First-principles data

At the HSE06 level, an Y–vacancy defect pair (YAl–VO) in α-Al$_2$O$_3$ (No. 167) (charge +1, spin 1/2, about C1 symmetry, nucleus: Al with 5 O at 1.82 to 1.95 Å, with the most spin) (remark: the isotropic part lacks core polarization) shows a smallest-magnitude principal component of A(²⁷Al) of 162 MHz, an aluminum-27 A-tensor principal value ranked second by magnitude of 162 MHz and a ²⁷Al principal hyperfine constant A$_{ii}$ (largest in magnitude) of 211 MHz.